| Compound | Space group | Case | Method | Result | experiment |
|---|---|---|---|---|---|
| MnTe | P6_3/mmc | +6.75% shear deformation between [11-20] and [0001] | GGA-PBEsol | average vF 3.460 10⁵ m/s; max. atomic spin moment ms 3.730 μB; total energy per atom referenced to zero strain 9.927 meV/atom; shearing stress 2.248 GPa | unstrained MnTe (NiAs type, P63/mmc): ordered moment = 5 μB (for Mn) |
| Heusler FeCo2Ge | Fm-3m | - | revPBE | average vF 3.500 10⁵ m/s; max. atomic spin moment ms 2.937 μB | - |
| L12 TiPt3 | Pm-3m | +1% (110) biaxial strain | GGA-PBE | average vF 2.731 10⁵ m/s; total energy per atom referenced to zero strain 4.382 meV/atom; avg. in-plane stress (+ = tension) 4.434 GPa | - |
| CoFe2 | Fmmm | -1% biaxial strain in the (001) plane | GGA-PBE | average vF 4.088 10⁵ m/s; spin polarisation near the Fermi level -39.87 %; max. atomic spin moment ms 2.572 μB; total energy per atom referenced to zero strain 2.659 meV/atom; avg. in-plane stress (+ = tension) -3.939 GPa | - |